- bixbyite In2O3 (No. 206), point defect N_O, uncharged, spin magnetic moment 1 μB: DFT (PBEsol) distance from N to In (the 4th nearest In) 2.34 Å, stretching force constant between N and In (the 4th nearest In) 0.7 eV/Å²